PdGa2 [#225] / r²SCAN / V/N: 17.3 Å3/atom
C10H9Cl2N3O5 [P-1] / r2SCAN+rVV10 / V/N: 10.0 Å3/atom
Ra2NiBr6 [#14] / r2SCAN+U+rVV10 / V/N: 30.6 Å3/atom
Sc6PdZn3 [P21/m] / r²SCAN / V/N: 19.5 Å3/atom
Sr2SnTe4 [#40] / r2SCAN+rVV10 / V/N: 36.9 Å3/atom
C9H13ClN2O5 [#2] / r2SCAN+rVV10 / V/N: 9.0 Å3/atom
NbRh5Ga4 [#123] / r²SCAN / V/N: 13.9 Å3/atom
Sm3Co2Ge3 [Cmcm] / r²SCAN / V/N: 20.1 Å3/atom